- ordered Hf0.5Zr0.5, slab cut parallel to the (11-20) plane, ≈10 Å thick, Hf → Ga substitution at the outermost Hf sites: DFT-PBE work function Φ 3.59 eV
- Ga2AlB2P5 (space group R3m, #160), (11-20) surface, 5.4 Å slab: PBE+D3(BJ) work function Φ 4.92 eV
- hcp Ti, (0001) surface, 4.6 Å slab: DFT-PBE work function Φ 4.25 eV [expt.: work function 4.45 eV (hcp, (0001) face)]
- face-centered cubic Au, (111) surface, 4.7 Å slab: DFT-PBEsol work function Φ 5.56 eV [expt.: work function 5.31 eV (fcc, (111) face)]
- FeCo2Pt (space group C2/m), (010) surface, 7.7 Å film: DFT (LDA) work function Φ 4.88 eV
- Pd, slab cut parallel to the (10-10) plane, ≈9 Å thick, Pd → Pt substitution at the outermost Pd sites: DFT-PBEsol work function Φ 5.73 eV
- TiTa (space group Cmmm, #65), (010) surface, 9.3 Å slab: DFT-PBE work function Φ 4.61 eV
- HfSeTe (space group P3m1, #156), two-dimensional (2D) nanosheet, layer count 5: SCAN (remark: doubtful) work function Φ 4.95 eV
- Ag3Al (space group Pmmn, #59), (100) surface, 9.2 Å slab: DFT (LDA) work function Φ 4.84 eV
- GdYN2 (space group P4/mmm, #123), (110) surface, 4.9 Å slab: DFT-PBEsol work function Φ 2.54 eV
- ordered GeS0.5Se1.5, neutral Se monovacancy (site 1 of 3) in a sheet, 36 atoms per supercell: DFT-PBEsol (remark: doubtful) work function Φ 5.24 eV
- ThPd2Si2 (space group I4/mmm, #139), (100) surface, 4.2 Å slab: DFT-r2SCAN work function Φ 4.23 eV
- TiMoSi4 (space group F222, #22), (110) surface, 8.2 Å slab: DFT-PBE work function Φ 4.25 eV
- ScPdSb, slab cut parallel to the (110) plane, ≈9-Å-thick layer with the outermost Sb substituted by Ta, indices in the ordered crystal's lattice basis: DFT-HSE06 (remark: doubtful: this k-mesh is coarse for a metal) work function Φ 3.90 eV
- PdRu3 (space group Pm-3m, #221), (111) surface, 13.1 Å slab: DFT-PBEsol work function Φ 5.17 eV
- alpha-ZrSi (space group Pnma), (001) surface, 5.3 Å film: DFT (LDA) work function Φ 4.20 eV
- Pt3Se4Te2 (space group C2/m, #12), (100) surface, 10.1 Å slab: DFT-PBEsol work function Φ 5.29 eV
- Sc4AlN5 (space group C2/m), (100) surface, 9.0 Å film: DFT-PBEsol work function Φ 3.41 eV
- NiCdSn2, slab cut parallel to the (10-10) plane, thickness: approx. 7 Å, indexing: ordered cell: DFT-PBE work function Φ 4.12 eV
- MgCuAl2 (space group Cmcm), (001) surface, 3.5 Å film: DFT-r2SCAN work function Φ 4.15 eV
- InAuPdSn (space group P3m1, #156), (11-20) surface, 6.3 Å slab: DFT-r2SCAN work function Φ 4.47 eV
- LiAg2 (space group P2/m, #10), (001) surface, 13.5 Å slab: PBE+D3 work function Φ 3.43 eV
- HfSn (space group P2_13, #198), (001) surface, 5.6 Å slab: DFT-PBEsol work function Φ 4.00 eV
- C49 TiSi2, (001) surface, 7.1 Å slab: PW91 work function Φ 4.48 eV [expt.: TiSi2 (Fddd): work function 4 eV (approximate mid-value of reported values)]
- HfTi3N4 (space group C2/m), (010) surface, 6.1 Å film: DFT-PBEsol work function Φ 3.30 eV
- HfTaNbC3 (space group Imm2, #44), (010) surface, 4.5 Å slab: DFT-PBE work function Φ 3.31 eV
- SbSe3 (space group P4/mmm, #123), (100) surface, 11.6 Å slab: DFT-PBEsol work function Φ 4.79 eV
- IrCu3Al5 (space group Imm2), (010) surface, 19.5 Å film: DFT-PBEsol work function Φ 4.55 eV
- CoNi2Si6 (space group I4/mmm, #139), (100) surface, 3.8 Å slab: DFT-PBE work function Φ 4.50 eV
- BiSbTe3, Sn atom occupying a Bi lattice site in a sheet, substituted fraction x = 1/4: HSEsol (remark: doubtful) work function Φ 5.33 eV
- fluorite-type CoSi2 (space group Fm-3m), (111) surface, 9.2 Å film: vdW-DF-cx work function Φ 5.29 eV [expt.: CoSi2 (Fm-3m): work function 4.4 eV (approximate mid-value of reported values)]
- Al2Cu (space group C2/m), (100) surface, 6.7 Å film: DFT (LDA) work function Φ 4.37 eV